First-principles data

Calculations on InFeMn$_{7}$Nb$_{3}$ [P3m1] with r2SCAN yield an energy above the ground-state hull of 51 meV/atom.
With r2SCAN, we obtain for Pt$_{9}$Ni$_{2}$Mn [P4/mmm] an energy above the ground-state hull of 8 meV/atom, a total DOS at the Fermi energy of 0.94 per eV per atom and an unrenormalized Sommerfeld coefficient γ$_{0}$ of 26.5 mJ/(mol K²).
Calculations on Na4Pa3NpN8 [R-3m] with r2SCAN yield an energy above the ground-state hull of 19 meV/atom.
With r2SCAN+U+rVV10, we obtain for NiCO$_{5}$ [P1] an energy above the ground-state hull of 144 meV/atom and a mass per unit volume of 3.18 g/cm3.
Calculations on Sm3NiSi2 [Pnma] with r2SCAN yield an energy above the ground-state hull of 0.0 meV/atom.
With r2SCAN, we obtain for In$_{5}$Au [C2/m] an energy above the ground-state hull of 81 meV/atom.
With r2SCAN+rVV10, we obtain for NpScLi$_{2}$Te$_{4}$ [P2/m] an energy above the ground-state hull of 33 meV/atom.
With r2SCAN, we obtain for In$_{8}$Cu [I4/mmm] an energy above the ground-state hull of 123 meV/atom.
Calculations on SnIn [P2$_{1}$/m] with r2SCAN yield an energy above the ground-state hull of 76 meV/atom.
Calculations on GaMg$_{2}$SbN$_{4}$ [Pmn2$_{1}$] with r2SCAN yield an energy above the ground-state hull of 3 meV/atom.
Calculations on VAg$_{2}$NaF$_{8}$ [Pm] with r2SCAN+rVV10 yield an energy above the ground-state hull of 49 meV/atom, a crystal binding energy relative to isolated atoms of 4.00 eV/atom and a mass per unit volume of 4.84 g/cm3.
Calculations on AgSc$_{6}$C$_{4}$ [Cmcm] with r2SCAN yield an energy above the ground-state hull of 93 meV/atom, a crystal binding energy relative to isolated atoms of 5.72 eV/atom, a total DOS at the Fermi energy of 0.27 per eV per atom, an unrenormalized Sommerfeld coefficient γ$_{0}$ of 7.2 mJ/(mol K²) and a mass per unit volume of 4.15 g/cm3.
With r2SCAN+rVV10, we obtain for SnPaCs$_{2}$Te$_{4}$ [P2/m] an energy above the ground-state hull of 15 meV/atom.
With r2SCAN+rVV10, we obtain for Np$_{2}$MnNa$_{3}$Se$_{6}$ [C2/m] an energy above the ground-state hull of 9 meV/atom.
Calculations on Co$_{6}$LiGe$_{6}$ [P6/mmm] with r2SCAN yield an energy above the ground-state hull of 18 meV/atom, a total DOS at the Fermi energy of 0.36 per eV per atom and an unrenormalized Sommerfeld coefficient γ$_{0}$ of 10.9 mJ/(mol K²).
Calculations on PrAsSe [P4/nmm] with r2SCAN yield an energy above the ground-state hull of 43 meV/atom.